Computed values

We ran PBE on B₂NP (space group P3m1) and found that its elastic constant C13 is 55.28 GPa, its elastic constant C33 is 643.7 GPa, its elastic constant C44 is 166.6 GPa, its ν_VRH is 0.164, its H_V (empirical estimate) is 27.98 GPa and its polycrystalline longitudinal elastic wave velocity v_l is 12.15 km/s.